Simulation summary

compound; symmetry; case; theory; result
Ru2ThGe2; I4/mmm, no. 139; +1.6% uniaxial strain along [110], other dimensions held; PET-OMat-S (machine-learned potential); lowest ω_opt(Γ) (< 0 if imaginary) 75.62 cm⁻¹
TiCo2Al; P4/mmm; -1.5% uniaxial strain along [001]; DFT (PBEsol); computed bandgap 0.00 eV
V2CsP2; I4/mmm, no. 139; -; DFT (PBE); heat of formation -0.53 eV atom⁻¹
Ni2Ge; Pnma, no. 62; -3% biaxial strain in the (100) plane; DFT-LDA; electronic DOS in a window of about ±0.4 eV centered on the Fermi energy 0.435 states/eV per atom